| crystal | space group | case | theory | remark | result |
|---|---|---|---|---|---|
| MoTeSe | - | two-dimensional (2D) nanosheet | GGA-PBEsol | - | density of states within about 0.4 eV of the Fermi level 0.270 states/eV per atom; energy of mixing from MoTe2 and MoSe2 as such sheets -46.80 meV/atom |
| CoNiAl2 | P4/mmm, #123 | iron substituting for cobalt (Fe_Co), Fe doping level: 12.5% | GGA-PBE | - | density of states within about 0.4 eV of the Fermi level 0.503 states/eV per atom; spin polarisation near the Fermi level 4.48 %; net spin moment of the cell 5.721 μB; largest spin moment on one atom 0.733 μB |
| Hf2ZrN2 | R-3m | Ti substituting for Zr, 25% Ti | GGA-PBE | - | density of states within about 0.4 eV of the Fermi level 0.456 states/eV per atom |
| Pd4GeSi3 | Pm, #6 | biaxially strained by -3% in the ordered crystal's own (010) plane | LAK | - | density of states within about 0.4 eV of the Fermi level 0.251 states/eV per atom |
| Ba2LaCu2TaO8 | P4/mmm, #123 | neutral hydrogen interstitial defect (H_i), 28-atom supercell | r2SCAN meta-GGA | - | density of states within about 0.4 eV of the Fermi level 0.162 states/eV per atom |
| Be3Mg | P-6m2, #187 | - | DFT-LDA | - | density of states within about 0.4 eV of the Fermi level 0.120 states/eV per atom |
| TiMoN | I41md, #109 | bismuth substituting for molybdenum (Bi_Mo), Bi doping level: 25% | r2SCAN meta-GGA | - | density of states within about 0.4 eV of the Fermi level 0.604 states/eV per atom |
| Au2In3Sn | R-3m, #166 | cadmium substituting for gold (Cd_Au) (next to 5 In and 3 Sn), Cd doping level: 25% | DFT-LDA | - | density of states within about 0.4 eV of the Fermi level 0.361 states/eV per atom |
| Mn3NiTi2O8 | R-3m, #166 | - | DFT-LDA | not the ground state | density of states within about 0.4 eV of the Fermi level 0.526 states/eV per atom; spin polarisation near the Fermi level 34.32 %; largest spin moment on one atom 4.468 μB |
| HfTi3S8 | P-3m1 | - | GGA-PBE | - | density of states within about 0.4 eV of the Fermi level 0.172 states/eV per atom |
| NaPt3B | P6/mmm, #191 | neutral boron self-interstitial (B_i), 30-atom supercell | GGA-PBEsol | - | density of states within about 0.4 eV of the Fermi level 0.252 states/eV per atom |
| PbSiGe2 | P3m1, #156 | neutral lead-on-germanium antisite (Pb_Ge) (next to 3 Ge and 1 Si), 36-atom supercell | r2SCAN+SOC | - | density of states within about 0.4 eV of the Fermi level 0.114 states/eV per atom |
| rock-salt YAs | Fm-3m | Si substituting for As, 1 in 16 | GGA-PBEsol | - | density of states within about 0.4 eV of the Fermi level 0.222 states/eV per atom |
| ZnNi2O4 | I41/a, #88 | - | GGA-PBEsol | - | density of states within about 0.4 eV of the Fermi level 0.532 states/eV per atom; spin polarisation near the Fermi level 80.95 %; largest spin moment on one atom 0.747 μB |
| ZrTiAl2Sb2 | F222, #22 | - | LDA (VWN) | - | density of states within about 0.4 eV of the Fermi level 0.468 states/eV per atom |
| Ag2Sb2Te3Se | I4/mmm | - | r2SCAN meta-GGA | - | density of states within about 0.4 eV of the Fermi level 0.381 states/eV per atom |
| TiW7 | Cmmm, #65 | - | DFT-LDA | - | density of states within about 0.4 eV of the Fermi level 0.583 states/eV per atom |
| HfTiH4 | R-3m, #166 | zirconium substituting for hafnium (Zr_Hf), Zr doping level: 14.3% | GGA-PBE | - | density of states within about 0.4 eV of the Fermi level 0.392 states/eV per atom |
| NbS2 | - | neutral S-on-Nb antisite in a sheet, 36-atom cell | GFN1-xTB (tight binding) | - | density of states within about 0.4 eV of the Fermi level 0.767 states/eV per atom |
| rock-salt ZrC | - | - | rVV10 | - | density of states within about 0.4 eV of the Fermi level 0.163 states/eV per atom |
| CrSe (11-20) surface | P63/mmc, #194 | thickness t = 5.5 Å | GGA-PBEsol | not the ground state | density of states within about 0.4 eV of the Fermi level 0.608 states/eV per atom; spin polarisation near the Fermi level 28.93 %; largest spin moment on one atom 3.217 μB |
| Ti4InC2Sb | P-6m2, #187 | neutral missing titanium atom (v_Ti) (site 2 of 2), 32-atom supercell | optB88-vdW | - | density of states within about 0.4 eV of the Fermi level 0.566 states/eV per atom |
| YSc4N5 | I4/mmm | Zr substituting for Y, 1 in 5 | r2SCAN meta-GGA | - | density of states within about 0.4 eV of the Fermi level 0.072 states/eV per atom |
| Ta2NbN3 | Pmc21 | neutral Nb-on-Ta antisite (3-fold site), 24-atom cell | optB88-vdW | - | density of states within about 0.4 eV of the Fermi level 0.127 states/eV per atom |